Computed values

formula & space group & system & theory & result \\
\hline
triclinic Hg7Se2Te5 & P1, no. 1 & Cl substituting for Te (site 2 of 5), 1 out of 10 & r²SCAN & lattice constant a 4.596 Å; unit cell dimension b 7.903 Å; unit cell dimension c 13.74 Å; relative change in volume per atom 0.809 % \\
monoclinic Ti4MoBi & C2/m, no. 12 & - & r²SCAN & lattice constant a 10.21 Å; unit cell dimension b 3.462 Å; unit cell dimension c 6.360 Å; crystal density 7.741 g/cm³; nearest-neighbor distance averaged over all atoms 2.777 Å; cell angle beta (conventional cell) 108.7 ° \\